Simulation summary

gas-phase dissociation SiF2(NEtMe) → SiF2 + NEtMe
functional: ωB97M-V//ωB97X-D3(BJ)
remark: not checked against measurements
BDE at 0 K: 1.82 eV

the gas-phase dissociation AlH2(vinyl) → AlH2 + C2H3
functional: r2SCAN-D4//ωB97X-D3(BJ)
remark: not checked against measurements
BDE at 0 K: 3.59 eV

gas-phase dissociation GaH2(NMe3) → GaH2 + NMe3
functional: ωB97M-V//ωB97X-D3(BJ)
remark: not checked against measurements
BDE at 0 K: 0.89 eV

vapor-phase elimination of atomic O from SnOI to give SnI
functional: ωB97M-V//ωB97X-D3(BJ)
remark: not checked against measurements
BDE at 0 K: 3.33 eV

the gas-phase dissociation Ge(NHMe)(NEtMe) → Ge(NHMe) + NEtMe
functional: B2GP-PLYP-D3(BJ)//ωB97X-D3(BJ)
remark: not checked against measurements
BDE at 0 K: 3.08 eV

gas-phase dissociation Mo(CO)2(PMe3) → Mo(CO)2 + PMe3
functional: PBE0-D3(BJ)//ωB97X-D3(BJ)
remark: not checked against measurements; a ground state's spin is unsure
BDE at 0 K: 2.51 eV

the gas-phase dissociation CuCl(NCMe) → Cu(NCMe) + Cl, NCMe: acetonitrile
functional: ωB97M-V//ωB97X-D3(BJ)
remark: not checked against measurements
BDE at 0 K: 5.12 eV

gas-phase dissociation ZnMe(SiCl3) → ZnMe + SiCl3
functional: r2SCAN-D4//ωB97X-D3(BJ)
remark: not checked against measurements
BDE at 0 K: 2.89 eV

the gas-phase dissociation AuMe(CO) → AuMe + CO
functional: r2SCAN-D4//ωB97X-D3(BJ)
remark: not checked against measurements
BDE at 0 K: 1.69 eV

the gas-phase dissociation MoOFCl → MoOF + Cl
functional: PBE0-D3(BJ)//ωB97X-D3(BJ)
remark: not checked against measurements
BDE at 0 K: 4.32 eV

vapor-phase elimination of atomic Cl from BCl2(OSiH3) to give BCl(OSiH3)
functional: B2GP-PLYP-D3(BJ)//ωB97X-D3(BJ)
remark: not checked against measurements
BDE at 0 K: 5.05 eV

the gas-phase dissociation SeS → Se + S
functional: PBE0-D3(BJ)//ωB97X-D3(BJ)
remark: not checked against measurements
BDE at 0 K: 3.98 eV

the gas-phase dissociation ZnCl(NH2) → Zn(NH2) + Cl
functional: r2SCAN-D4//ωB97X-D3(BJ)
remark: not checked against measurements
BDE at 0 K: 4.55 eV

gas-phase dissociation Al(OMe)2 → Al(OMe) + OCH3
functional: ωB97M-V//ωB97X-D3(BJ)
remark: not checked against measurements
BDE at 0 K: 2.47 eV

gas-phase bond fission CHF2CHF2 → 2 CHF2, parent molecule: 1,1,2,2-tetrafluoroethane
functional: PBE0-D3(BJ)//ωB97X-D3(BJ)
remark: not checked against measurements
BDE at 0 K: 3.79 eV

gas-phase dissociation As(SiMe3)Cl2 → AsCl2 + SiMe3
functional: PBE0-D3(BJ)//ωB97X-D3(BJ)
remark: not checked against measurements
BDE at 0 K: 2.69 eV

gas-phase dissociation Cu(acac)(C2H4) → Cu(C2H4) + acac, acac: acetylacetonato
functional: PBE0-D3(BJ)//ωB97X-D3(BJ)
remark: not checked against measurements
BDE at 0 K: 4.65 eV

gas-phase dissociation GeMe3(OCH2CF3) → GeMe2(OCH2CF3) + CH3
functional: r2SCAN-D4//ωB97X-D3(BJ)
remark: not checked against measurements
BDE at 0 K: 3.14 eV

vapor-phase elimination of atomic F from RuF5 to give RuF4
functional: ωB97M-V//ωB97X-D3(BJ)
remark: not checked against measurements
BDE at 0 K: 2.48 eV

dissociation of gaseous Ta(SiCl3)Cl4 into TaCl4 and SiCl3
functional: B2GP-PLYP-D3(BJ)//ωB97X-D3(BJ)
remark: not checked against measurements
BDE at 0 K: 2.20 eV

the gas-phase dissociation GeH2(GeH3) → GeH(GeH3) + H
functional: r2SCAN-D4//ωB97X-D3(BJ)
remark: not checked against measurements
BDE at 0 K: 2.64 eV

dissociation of gaseous NbCl5(CO) into NbCl5 and CO
functional: PBE0-D3(BJ)//ωB97X-D3(BJ)
remark: not checked against measurements
BDE at 0 K: 0.38 eV

gas-phase dissociation Mo(allyl)(CO)2 → Mo(CO)2 + allyl
functional: B2GP-PLYP-D3(BJ)//ωB97X-D3(BJ)
remark: not checked against measurements; a ground state's spin is unsure
BDE at 0 K: 3.13 eV

vapor-phase elimination of atomic O from SeO2Br to give SeOBr
functional: B2GP-PLYP-D3(BJ)//ωB97X-D3(BJ)
remark: not checked against measurements
BDE at 0 K: 2.44 eV

the gas-phase dissociation ReO3(OMe) → ReO2(OMe) + O
functional: ωB97M-V//ωB97X-D3(BJ)
remark: not checked against measurements
BDE at 0 K: 5.62 eV

the gas-phase dissociation POCl → PCl + O
functional: ωB97M-V//ωB97X-D3(BJ)
remark: not checked against measurements
BDE at 0 K: 6.62 eV

gas-phase dissociation Mg(allyl)2 → Mg(allyl) + allyl
functional: ωB97M-V//ωB97X-D3(BJ)
remark: not checked against measurements
BDE at 0 K: 2.29 eV

dissociation of gaseous Se(SiH3)Cl into SeCl and SiH3
functional: CCSD(T)//ωB97X-D3(BJ)
remark: not checked against measurements
BDE at 0 K: 2.98 eV

gas-phase dissociation Ni(CO)2(py) → Ni(CO)2 + pyridine, py: pyridine
functional: ωB97M-V//ωB97X-D3(BJ)
remark: not checked against measurements
BDE at 0 K: 1.00 eV

the gas-phase dissociation SnCl4(PMe3) → SnCl4 + PMe3
functional: PBE0-D3(BJ)//ωB97X-D3(BJ)
remark: not checked against measurements
BDE at 0 K: 1.02 eV

Si + NH2 dissociation channel of the isolated Si(NH2) molecule
functional: r2SCAN-D4//ωB97X-D3(BJ)
remark: not checked against measurements
BDE at 0 K: 4.29 eV

gas-phase dissociation TiCl2(NEtMe) → TiCl(NEtMe) + Cl
functional: ωB97M-V//ωB97X-D3(BJ)
remark: not checked against measurements
BDE at 0 K: 4.81 eV